r2SCAN+D4 run on rhombohedral antimony, under biaxial strain of +1.5% in the (112̄0) plane (remark: doubtful: the k-mesh, or the interpolation on it, may be too coarse) finished: mean density of states in a window of roughly ±0.2 eV centred on E_F = 0.067 states/eV per atom
PET-OMat-S (machine-learned potential) run on Li₅InP (space group P4/mmm, no. 123) (remark: without LO-TO splitting) finished: top zone-centre optical mode = 451 cm^-1
r2SCAN+D3(BJ) run on TaMo₃S₈ (space group P6̄m2, no. 187) finished: E_form = -1.09 eV/atom
PBE+D3(BJ) run on SnZnO₂ (space group P4̄m2, no. 115) finished: mean density of states in a window of roughly ±0.2 eV centred on E_F = 0.045 states/eV per atom
SevenNet-0 (machine-learned potential) run on Na₆PBi (space group R3̄m, no. 166), under biaxial strain of +2.4% in the (0001) plane finished: strain energy = 4.223 meV/atom, mean in-plane stress σ_∥ (positive = tensile) = 1.071 GPa
PBEsol run on Sb2WO6 (space group Aea2), -2% biaxial strain in the (010) plane finished: lattice parameter along the a axis = 5.208 angstrom, unit-cell edge length b = 17.40 angstrom, unit cell dimension c = 5.311 angstrom, mass per unit volume = 7.225 g cm⁻³, ⟨d_NN⟩ = 1.938 angstrom, shortest Sb–neighbor distance in the first coordination shell = 2.034 angstrom; vs measured: unstrained Sb2WO6 (tungstibite, P21212): density 6.9 g/cm³ (single crystal)
r²SCAN run on MoCu (space group P4/mmm, no. 123) (remark: without LO-TO splitting) finished: top zone-centre optical mode = 254 cm^-1
PET-OMat-S (machine-learned potential) run on ZnSiPSb (space group Pmm2, no. 25) finished: lowest optical phonon frequency at Γ (imaginary shown as negative) = 76.16 cm^-1
SCAN run on tetragonal rutile vanadium dioxide finished: mean density of states in a window of roughly ±0.2 eV centred on E_F = 0.432 states/eV per atom, spin polarisation near the Fermi level = 100 %, maximum atom-resolved spin moment = 1.111 Bohr magnetons
HSE06 run on titanium dioxide-II, ε_[001] = -0.8%, uniaxial finished: calculated E_g^dir = 4.208 eV; vs measured: unstrained TiO2 (anatase, I41/amd): smallest direct gap 3.5 eV
PBEsol run on K5SnAs3 (space group P21/c), -0.5% biaxial strain in the (001) plane finished: m_h* (harmonic average over directions) = 0.365 mₑ
WC run on Cs2YAgF6 (space group Fm-3m), +4.5% biaxial strain in the (110) plane finished: calculated VBM–CBM gap = 3.20 eV
LAK run on VTiSi2 (space group Cmmm) finished: E_form = -0.33 eV/atom
PBE run on L12 LuAl₃, under biaxial strain of +1% in the (001) plane finished: lowest optical phonon frequency at Γ (imaginary shown as negative) = 157.3 cm^-1
PET-OMAD-S (machine-learned potential) run on InGa₃Al₃Sb₇ (space group Cm, no. 8) finished: volume per atom = 29.6 Å3/atom
PBEsol run on Ru₂CoIrSi₈ (space group R3m, no. 160), pressurized to 12 GPa finished: volume per atom = 13.5 Å3/atom
r²SCAN run on Li₄MoRu₃P₄ (space group Amm2, no. 38) (remark: doubtful: it includes the strain energy of another functional's geometry) finished: E_form = -0.66 eV/atom
PBEsol run on NiCu₇ (space group Fm3̄m, no. 225), under biaxial strain of +2% in the (001) plane finished: mass per unit volume = 9.239 g cm⁻³, ⟨d_NN⟩ = 2.501 angstrom, shortest Cu–neighbor distance in the first coordination shell = 2.501 angstrom, maximum first-shell Cu–neighbour separation r_max = 2.561 angstrom, relative change in the (001) interplanar spacing = -2.861 %
PBE+D3(BJ) run on MgSn₅O₆ (space group P4mm, no. 99) finished: volume per atom = 17.3 Å3/atom
CHGNet 0.3.0 (machine-learned potential) run on MgCd₂HgO₄ (space group R3m, no. 160) (remark: without LO-TO splitting) finished: top zone-centre optical mode = 515 cm^-1
PBEsol run on InAuS (space group Pma2, no. 28) (remark: doubtful: it includes the strain energy of another functional's geometry) finished: E_form = 0.01 eV/atom
GFN1-xTB (tight binding) run on Ge₅Si₁₁ (space group Pm, no. 6), under biaxial strain of +1% in the (001) plane, other dimensions fixed finished: calculated E_g^dir = 0.426 eV
PBE run on Ta₂AsP (space group Imm2, no. 44) finished: volume per atom = 16.7 Å3/atom
PBE run on B2 CoFe, under biaxial strain of -3% in the (001) plane, other dimensions fixed finished: mean density of states in a window of roughly ±0.2 eV centred on E_F = 0.764 states/eV per atom, Fermi-surface average of v_F = 3.691 10⁵ m/s, spin polarisation near the Fermi level = -61.31 %, maximum atom-resolved spin moment = 2.633 Bohr magnetons; vs measured: unstrained CoFe (Pm-3m): ordered moment 2.8 μB (for Fe, ordered alloy, approximate, neutron diffraction and magnetization)